DFT results

formula, case, method, remark, smallest principal component of the static permittivity tensor, intermediate principal static dielectric constant, largest principal static dielectric constant
Cd-doped SrZrO3 perovskite (1 Cd replacing Sr per 8 f.u.), "zero stress, Pm, pseudocubic a ≤ b ≤ c, monodomain, 0 K, clamped", r2SCAN+rVV10 with PBEsol's Born charges and ε∞, "this method missed its lab check; the cell is polar, so this may be a frozen ferroelectric's response", 32.4, 35.3, 39.1
rutile TiO2 with 1 P for Ti and 1 N for O in 16 formula units, "lowest arrangement found, stress-free, space group Cm, the ideal rutile cell's axes a ≤ b, single domain at 0 K and fixed strain", DFT (LDA), "the same calculation in r2SCAN+rVV10 missed its lab check; the rutile cell is partly reconstructed; the rutile cell can't hold a distortion that may lower it; the cell is polar, so this may be a frozen ferroelectric's response; undoped rutile TiO2 comes out much too soft", 58.6, 73.4, 137
(001)-oriented BaTiO3/BaSnO3 perovskite superlattice, "2 and 2 cation planes in turn, stress-free, space group Amm2, pseudocubic axes a ≤ b, single domain at 0 K and fixed strain", DFT (LDA), the same calculation in r2SCAN+rVV10 missed its lab check; its symmetry isn't settled, 22.8, 30.3, 30.5
Ruddlesden-Popper Sr4Ti3O10 with 4 Pb for Sr in 2 formula units, "lowest arrangement found, stress-free, space group P1, the ideal Ruddlesden-Popper cell's axes a ≤ b, single domain at 0 K and fixed strain", DFT (LDA), "the same calculation in r2SCAN+rVV10 missed its lab check; the cell is polar, so this may be a frozen ferroelectric's response", 79.1, 139, 171
(111)-oriented SrTiO3/BaZrO3 perovskite superlattice, "1/1 cation-layer stacking, stress-free I-4 structure, apc ≤ bpc ≤ cpc, monodomain, fixed strain, T = 0 K", r2SCAN+rVV10 with PBEsol's Born charges and ε∞, this method missed its lab check; a very soft mode makes the permittivity uncertain normal to the layers; its symmetry isn't settled; omits the quantum motion that keeps real SrTiO3 non-polar, 82.0, 156, 156
perovskite BaTiO3 with 4 Nd for Ba and 4 Al for Ti in 8 formula units, "one quasi-random cell, stress-free, space group Cc, pseudocubic axes a ≤ b ≤ c, single domain at 0 K and fixed strain", DFT (LDA), the same calculation in r2SCAN+rVV10 missed its lab check, 43.7, 48.1, 59.9
(110)-oriented SrTiO3/SrHfO3 perovskite superlattice, "2+2 cation planes per period, relaxed, P1c1, pseudocubic a ≤ b, single-domain at 0 K, no strain relaxation under field", DFT (PBEsol), "the same calculation in r2SCAN+rVV10 missed its lab check; the cell is polar, so this may be a frozen ferroelectric's response; omits the quantum motion that keeps real SrTiO3 non-polar", 30.3, 60.0, 66.9
"(La + P)-doped rutile TiO2 (16-f.u. cell, Ti sites substituted with 1 La and 1 P)", "lowest in energy of the configurations sampled, zero-stress P1 structure, undistorted rutile axes a ≤ b, monodomain at 0 K with strain held fixed", r2SCAN+rVV10 with PBEsol's Born charges and ε∞, "this method missed its lab check; the rutile cell is partly reconstructed; the rutile cell can't hold a distortion that may lower it; the cell is polar, so this may be a frozen ferroelectric's response; undoped rutile TiO2 comes out much too soft", 37.8, 94.1, 107